First-principles data

compound & space group & system & functional & remark & ionization energy [eV] \\
\hline
SnGeSeTe & Pm, No. 6 & 2D form, 1-layer-thick film & DFT (LDA) & doubtful & 4.1 \\
potassium manganese mercury chloride (K2MnHgCl6) & P-1, No. 2 & (110) surface, d_slab = 14.4 Å & GAM & not the ground state & 6.6 \\
neptunium triiodide & Cmcm, No. 63 & 2D form, 1-layer-thick film & rVV10 & - & 5.1 \\
CdNiF4 & - & (010) film, about 10 Å thick ({110} on the underlying tetragonal axes), with Cl for the outermost F & HSEsol & - & 7.3 \\
iridium indium oxide (IrInO4) & P21/c, No. 14 & (001) surface, d_slab = 5.2 Å & DFT (r2SCAN) & - & 6.0 \\
SiSbTe3 & R-3, No. 148 & 2D form, 4L & optPBE-vdW & - & 5.0 \\
cesium rubidium gold chloride (CsRbAuCl) & R3m, No. 160 & (11-20) surface, d_slab = 12.0 Å & DFT (r2SCAN) & - & 4.7 \\
CuGaTe2 & P3m1 & (11-20) surface, 6.4 Å film & DFT (LDA) & - & 5.0 \\
barium copper telluride (BaCu2Te2) & Pnma, No. 62 & (010) surface, d_slab = 8.8 Å & DFT (LDA) & - & 3.9 \\
IrSbP (010) surface & P21/c, No. 14 & d_slab = 6.2 Å & TPSS & - & 5.0 \\
cesium platinum hydride (Cs2PtH4) & P42/mnm, No. 136 & (100) surface, d_slab = 9.1 Å & HSE12s & - & 5.0 \\
indium tin iodide (InSnI3) & R-3, No. 148 & (11-20) surface, d_slab = 8.0 Å & DFT (LDA) & - & 5.7 \\